PBE+D3(BJ) run on ZnSiBi2 (I-42d) (remark: doubtful: it includes the strain energy of another functional's geometry) finished: ΔH_f = 0.28 eV/atom
DFT-r2SCAN run on trigonal Al₃N₂P (P3m1) finished: ΔH_f = -1.05 eV/atom
PET-MAD-S 1.6 (machine-learned potential) run on monoclinic LuNbSe₆ (Pm), 2D sheet, layer count 1 (remark: doubtful: it includes the strain energy of another functional's geometry) finished: ΔH_f = -0.94 eV/atom
DFT-PBE run on Ta3Nb3As2P4 (Cm) finished: ΔH_f = -0.86 eV/atom
PBE+D3(BJ) run on rhombohedral ordered ZnSn₀.₂₅Ge₀.₂₅Si₀.₅O₃ (R3) (remark: doubtful: it includes the strain energy of another functional's geometry) finished: ΔH_f = -1.83 eV/atom
DFT-PBE run on orthorhombic SrPbLa₄O₈ (Amm2) finished: ΔH_f = -2.88 eV/atom
DFT-PBEsol run on antifluorite Li₂S (Fm3̄m) finished: ΔH_f = -1.35 eV/atom; vs lab value: formation enthalpy = -106.7 kcal/mol (298 K)
rev-vdW-DF2 run on monoclinic ordered SnS₁.₅Se₀.₅ (Cm) finished: ΔH_f = -0.46 eV/atom
PET-OMat-S (machine-learned potential) run on V₃ReS₈, 2D sheet finished: ΔH_f = -0.86 eV/atom
SCAN run on ilmenite-type LiAsO₃ finished: ΔH_f = -1.80 eV/atom
PET-OMat-S (machine-learned potential) run on orthorhombic ordered TaAs₀.₅P₀.₅ (Imm2) finished: ΔH_f = -0.72 eV/atom
PET-OMat-S+D3(BJ) (machine-learned potential) run on MoSeTe (Pnma) finished: ΔH_f = -0.47 eV/atom
r2SCAN+D3(BJ) run on 2H-TaS₂, 2D sheet, layer count 1 finished: ΔH_f = -1.19 eV/atom
DFT-PBE run on monoclinic ordered In₀.₅Ga₀.₅P (Cm) (remark: doubtful: it includes the strain energy of another functional's geometry) finished: ΔH_f = -0.22 eV/atom
PET-OMat-S (machine-learned potential) run on orthorhombic PtNiGe₂ (Pmn2₁) finished: ΔH_f = -0.36 eV/atom
DFT-PBEsol run on SnS2 (Fd-3m) finished: ΔH_f = -0.43 eV/atom; vs lab value: SnS2 (P-3m1): formation enthalpy = -154 kJ/mol (298 K)